At the r²SCAN+rVV10 level, a short-circuited metal-insulator-metal stack (metal: Pt(111), insulator: wurtzite Al0.67Sc0.33N(0001)) (8 cation planes thick, ordered alloy with zigzag chains of the rarer cation, fcc Pt strained to fit the film, abrupt single-domain model, polarized from bottom to top, with one added N atom in the layer of cation plane 4 from the bottom, one per 55 Å², neutral cell, planes counted from the interface that the polarization points away from) (remark: not checked against measurements) shows a mean QTAIM charge of the cations in cation plane 7 of 2.23 e and a mean QTAIM charge of the cations in cation plane 8 of 2.19 e.